rev-vdW-DF2 run on the reaction Ru(C2H5)Cp(CO)2* → Ru(cyclo[CCHCHCHCH])(C2H5)(CO)2* + H* on Ru(0001) precovered with 5.0 C2H5 per nm², 1.59 nm² cell (remark: this method missed its lab check on clean surfaces' barriers; the layer rearranges into a higher form than its reference, and a lower one may exist; the search may have missed a lower arrangement of the layer; it binds differently on the clean surface) finished: ΔE_a,app (covered − clean), with gas-phase reference states = 1.95 eV
r²SCAN+rVV10//rev-vdW-DF2 run on the reaction Cu(hfac)2* → Cu(CF3C(O)CC(CF3)O)(hfac)* + H* on Al-terminated θ-CuAl2(001) precovered with 3.8 C2H5 per nm², 1.83 nm² cell, hfac: hexafluoroacetylacetonate (remark: the same calculation in rev-vdW-DF2 missed its lab check on clean surfaces' barriers; the barrier may be too high, as the path starts above the reactants' lowest state; the layer rearranges into a higher form than its reference, and a lower one may exist; it binds differently on the clean surface) finished: ΔE_a,app (covered − clean), with gas-phase reference states = 0.99 eV
r²SCAN+rVV10//rev-vdW-DF2 run on C₂H₂* → 2 CH* on O-precovered Rh(111) (11.9 O/nm²), slab area 1.01 × 10⁻¹⁴ cm² per cell (remark: the same calculation in rev-vdW-DF2 missed its lab check on clean surfaces' barriers; the layer rearranges into a higher form than its reference, and a lower one may exist; the slab's lower magnetic state isn't used; the clean surface's value is doubtful) finished: ΔE_a,app (covered − clean), with gas-phase reference states = 1.97 eV
optB88-vdW//rev-vdW-DF2 run on reaction Mo(cyclo[CCHCHCHCHCH])* → Mo* + cyclo[CCHCHCHCHCH]* on Mo(321) precovered with 7.2 C per nm², slab area 1.11 × 10⁻¹⁴ cm² per cell (remark: the same calculation in rev-vdW-DF2 missed its lab check on clean surfaces' barriers; the barrier may be far too high, as the path may not begin at the reactant's lowest pose; the surface itself rearranges) finished: ΔE_a,app (covered − clean), with gas-phase reference states = -0.43 eV
optB88-vdW//rev-vdW-DF2 run on CHCC* → CH* + C2* on O-precovered, Si-terminated CoSi₂(111) (8.1 O/nm²), slab area 1.12 × 10⁻¹⁴ cm² per cell (remark: the same calculation in rev-vdW-DF2 missed its lab check on clean surfaces' barriers; the layer has a lower arrangement that the search missed; the barrier may be too high, as the path starts above the reactants' lowest state; the surface itself rearranges; counts from the reactant's rearranged layer; the top may be too high, as its layer is in a higher form than the reactant's; the search may have missed a lower arrangement of the layer; may include a further rebuilding of the surface) finished: ΔE_a,app (covered − clean), with gas-phase reference states = -0.69 eV
optB88-vdW//rev-vdW-DF2 run on the reaction Co(PF3)* → Co* + PF3* on Co/Si-terminated CoSi(100) precovered with 15.4 Si per nm², 1.17 nm² cell (remark: the same calculation in rev-vdW-DF2 missed its lab check on clean surfaces' barriers; the barrier may be too high, as the path starts above the reactants' lowest state; the surface itself rearranges) finished: ΔE_a,app (covered − clean), with gas-phase reference states = -0.73 eV
r²SCAN+rVV10//rev-vdW-DF2 run on the reaction H2O* → OH* + H* on Si-terminated tetragonal MoSi2(112) precovered with 14.5 O per nm², 1.24 nm² cell (remark: the same calculation in rev-vdW-DF2 missed its lab check on clean surfaces' barriers; the layer has a lower arrangement that the search missed; the barrier may be too high, as the path starts above the reactants' lowest state; the surface itself rearranges; the layer rearranges into a higher form than its reference, and a lower one may exist; may include a further rebuilding of the surface) finished: ΔE_a,app (covered − clean), with gas-phase reference states = 0.11 eV
optB88-vdW//rev-vdW-DF2 run on reaction Ir(acac)3* → Ir(CH3C(O)CC(CH3)O)(acac)2* + H* on Ir(111) precovered with 15.5 Si per nm², 1.61 nm² cell, acac: acetylacetonate (remark: the same calculation in rev-vdW-DF2 missed its lab check on clean surfaces' barriers; it binds differently on the clean surface; the clean surface's cell may differ in width) finished: ΔE_a,app (covered − clean), with gas-phase reference states = 1.38 eV
r²SCAN+rVV10//rev-vdW-DF2 run on the reaction Ni(CO)4* → Ni(CO)3* + CO* on Al/Ni-terminated NiAl(110) precovered with 4.3 CO per nm², 0.94 nm² cell (remark: the same calculation in rev-vdW-DF2 missed its lab check on clean surfaces' barriers) finished: ΔE_a,app (covered − clean), with gas-phase reference states = 0.04 eV
RPBE//rev-vdW-DF2 run on reaction SiH4* → SiH3* + H* on Ni/Si-terminated NiSi(111) precovered with 1.9 acac per nm², 1.54 nm² cell, acac: acetylacetonate (remark: the clean surface's cell may differ in width; the clean surface's value is doubtful) finished: ΔE_a,app (covered − clean), with gas-phase reference states = 0.19 eV